First-principles data

the Mo-Ir compound MoIr (Pnma) was studied in DFT-r2SCAN, where its density equals 16.15 g/cm³, its mean distance to the nearest neighbour equals 2.714 Å, its lattice constant a equals 9.615 Å, its lattice constant b equals 4.428 Å, its lattice constant c equals 5.566 Å and its shortest distance from Ir to another atom equals 2.707 Å.
MgSnCSe (Amm2) was studied in MACE-MPA-0 (machine-learned potential), where its formation energy equals 0.03 eV/atom.